Calculated properties

| compound | symmetry | case | theory | calculated bandgap [eV] |
|---|---|---|---|---|
| rhombohedral Bi₆PbO₁₂ | R3̄ | - | HSE06 | 0.11 |
| BaIrF6 | R-3 | - | GW (G₀W₀@r²SCAN) | 3.14 |
| orthorhombic Pa₂RbS₅ | Immm | - | HSE06 | 0.86 |
| trigonal PdCu₂Rb₃Cl₉ | P3̄m1 | - | HSE06 | 0.13 |
| monoclinic MnCo₂O₆ | C2/m | - | HSE06 | 2.30 |
| LaCeCu2O2Te2 | Pm | - | r2SCAN | 0.57 |
| monoclinic ThCr₂KO₈ | C2 | - | HSE06 | 0.33 |
| BaV2O6·H2O | P212121 | on the r2SCAN structure | G₀W₀@HSE06 | 5.73 |
| Zn(VₓAl₁₋ₓ)₂O₄ (x = 0.125) | I4₁/amd | substitutionally disordered alloy | HSE06 | 3.30 |
| orthorhombic TaLa₃N₄ | Pmn2₁ | - | HSE06 | 0.30 |
| monoclinic Rb₈Br₄Cl₃ | C2/m | - | HSE06 | 0.67 |
| monoclinic V₃BiPb₃O₁₂ | Cc | at the r2SCAN geometry | G₀W₀@HSE06 | 4.38 |